Calculated properties

Within DFT (PBE), ordered Hf0.5Zr0.5GeO4 (No. 8) is found to have a mean Ge-site bond distance (CN = 6) of 1.949 Å.

ordered In0.625Al0.375P0.5As0.5 (No. 8) was studied in r2SCAN meta-GGA, where its theoretical smallest direct gap equals 1.143 eV.